Compound, Symmetry, System, Functional, Result
CaGeWO6, P-31c, at a temperature of 300 K, r²SCAN, lattice thermal conductivity 5.1 W/(m K); isotopically pure lattice thermal conductivity 5.1 W/(m K); lattice thermal conductivity in 100 nm grains 3.6 W/(m K); lattice thermal diffusivity 2.0 mm²/s; isochoric heat capacity 2.47 MJ/(m³ K); heat capacity weighted anharmonic linewidth percent of frequency 2.5
BeZnTe2, Cm, at a temperature of 300 K, r²SCAN+rVV10, lattice thermal conductivity (a) 16 W/(m K); lattice thermal conductivity (b) 18 W/(m K); lattice thermal conductivity (c) 15 W/(m K)